{"formula": "CoSi", "sg": "P213", "case": "freestanding 1.1-nm-thick (100)-oriented thin film, 20 atomic layers, Co/Si termination on both surfaces, each cut 0.87 Å above the next Co/Si layer, ordered H adlayer on the top surface at 5.2 atoms/nm², T = 300 K, transport along the lower-conductance in-plane <100> direction", "xc": "r2SCAN", "remark": "not checked against measurements; magnetic here, unlike the bulk, perhaps spuriously; functionals differ widely on its moments", "conductance per unit width in the ballistic limit [G₀/nm]": 2.02, "G_ballistic/A [×10¹⁵ S/m²]": 0.143, "specific ballistic conductance (G/A) divided by its bulk value": 2.18, "CRTA conductivity divided by the bulk value at identical τ": 2.88, "majority-spin ballistic conductance fraction G_maj/(G_maj + G_min) [%]": 73, "ballistic conductance normalised by that of the bare film for the same transport direction": 0.870}
{"formula": "RuAl", "sg": "Pm-3m", "case": "freestanding 1.12-nm-thick (111)-oriented thin film, 13 atomic layers, Al-terminated on both sides, ordered Cl adlayer of 6.5 atoms/nm² on the top surface, T = 300 K, transport along [10-1]", "xc": "PBEsol on rescaled r2SCAN geometries", "remark": "not checked against measurements", "width-normalised ballistic conductance for a chemical potential shift of -0.2 eV [G₀/nm]": 12.2, "width-normalised ballistic conductance for a chemical potential shift of -0.1 eV [G₀/nm]": 11.7, "width-normalised ballistic conductance for a chemical potential shift of +0.1 eV [G₀/nm]": 9.90, "width-normalised ballistic conductance for a chemical potential shift of +0.2 eV [G₀/nm]": 8.79}